Computed values

We ran DFT (LDA) on SiCN$_2$H$_5$BrCl$_2$ (Pmm2) and found that its CBM effective mass is 0.28 m0.
When Zr3HfO8 (Pmm2) is calculated with DFT-PBEsol, the CBM effective mass is 0.78 m0.